Simulation summary

Ga7AlSe5S3 (space group P3m1), +2.25% biaxial strain in the (0001) plane by HSE06+D3 → lattice strain perpendicular to the (0001) planes -1.715 %
MnNi5 (space group P-62m), -2.25% biaxial strain in the (0001) plane by DFT-PBEsol → lattice strain perpendicular to the (0001) planes 1.347 %
rhombohedral Ir$_{2}$Co$_{5}$ (space group R-3m, no. 166), +2.25% (0001) biaxial strain by DFT-PBEsol → lattice strain perpendicular to the (0001) planes -1.283 %
rhombohedral ScZnGaO$_{4}$ (space group R3m, no. 160), +1.2% (0001) biaxial strain by DFT-r2SCAN → lattice strain perpendicular to the (0001) planes -1.098 %
trigonal Ru$_{3}$Ir (space group P3m1, no. 156), -3.6% (0001) biaxial strain by DFT-PBEsol → lattice strain perpendicular to the (0001) planes 2.021 %
W4Cr9 (space group R-3m), -1.6% biaxial strain in the (0001) plane by DFT-r2SCAN → lattice strain perpendicular to the (0001) planes 1.294 %
trigonal KAgPtF$_{6}$ (space group P312, no. 149), +1% (0001) biaxial strain by DFT-r2SCAN → lattice strain perpendicular to the (0001) planes -2.051 %
rhombohedral Nb$_{2}$V$_{3}$Mo (space group R-3m, no. 166), -1% (0001) biaxial strain by DFT-r2SCAN → lattice strain perpendicular to the (0001) planes 1.049 %
ZrSiC2 (space group P3m1), +1.5% biaxial strain in the (0001) plane by DFT-r2SCAN → lattice strain perpendicular to the (0001) planes -1.120 %
Zr2HfS2Se4 (space group P3m1), -1.5% biaxial strain in the (0001) plane by r2SCAN+rVV10 → lattice strain perpendicular to the (0001) planes 0.722 %
hexagonal Cd$_{4}$Pd$_{2}$GaAl (space group P-6m2, no. 187), +2.4% (0001) biaxial strain by DFT-r2SCAN → lattice strain perpendicular to the (0001) planes -1.656 %
trigonal HfTa$_{2}$S$_{2}$Se$_{4}$ (space group P3m1, no. 156), +3% (0001) biaxial strain by r2SCAN+D3(BJ) → lattice strain perpendicular to the (0001) planes -0.683 %
rhombohedral NiSbSn (space group R-3m, no. 166), -1% (0001) biaxial strain by DFT-r2SCAN → lattice strain perpendicular to the (0001) planes 1.905 %
rhombohedral InSc$_{3}$N$_{4}$ (space group R3m, no. 160), +2.4% (0001) biaxial strain by DFT-r2SCAN → lattice strain perpendicular to the (0001) planes -1.898 %
TiCu2Al (space group P63/mmc), +0.75% biaxial strain in the (0001) plane by DFT-r2SCAN → lattice strain perpendicular to the (0001) planes -0.381 %
rhombohedral Y$_{6}$WS$_{12}$ (space group R-3, no. 148), -1.6% (0001) biaxial strain by DFT-HSE06 → lattice strain perpendicular to the (0001) planes 1.775 %
dhcp Al (space group P6$_{3}$/mmc, no. 194), +1.5% (0001) biaxial strain by DFT-r2SCAN → lattice strain perpendicular to the (0001) planes -1.006 %
Ga4Al2As3Sb3 (space group P3m1), +3% biaxial strain in the (0001) plane by DFT-r2SCAN → lattice strain perpendicular to the (0001) planes -1.370 %
In2B4PSb5 (space group P3m1), +1.5% biaxial strain in the (0001) plane by r2SCAN+rVV10 → lattice strain perpendicular to the (0001) planes -0.691 %
hexagonal La$_{2}$PdAs$_{2}$ (space group P6$_{3}$/mmc, no. 194), +1% (0001) biaxial strain by DFT-r2SCAN → lattice strain perpendicular to the (0001) planes -0.863 %
trigonal InGa$_{2}$Al$_{3}$N$_{6}$ (space group P3m1, no. 156), -1.5% (0001) biaxial strain by DFT-PBEsol → lattice strain perpendicular to the (0001) planes 0.816 %
Zr2SiC (space group P63/mmc), +1% biaxial strain in the (0001) plane by DFT-r2SCAN → lattice strain perpendicular to the (0001) planes -0.762 %
rhombohedral MgCo$_{2}$BiO$_{6}$ (space group R3, no. 146), -1% (0001) biaxial strain by DFT-r2SCAN → lattice strain perpendicular to the (0001) planes 1.133 %
BaCo2Si (space group P63/mmc), -3.6% biaxial strain in the (0001) plane by DFT-PBEsol (remark: doubtful) → lattice strain perpendicular to the (0001) planes 1.832 %